DFT results

PBEsol ΔSCF on r²SCAN+rVV10 geometries predicts that a surface Ir atom (bonded to 9 Ir, and to Cl of the adsorbate; 0.1 Å above the adsorbate-free surface's top heavy atom; one of 2 alike) beside intact adsorbed AlCl3 on clean Ir(111) (coverage 0.98 per nm²) (remark: its lab check passed, but had no case like this) has a core-level Ir 4f7/2 binding energy (from the Fermi level, calibrated to one measured line) of 60.59 eV and a core-level Ir 4f7/2 binding-energy shift (relative to the substrate's own line) of -0.21 eV.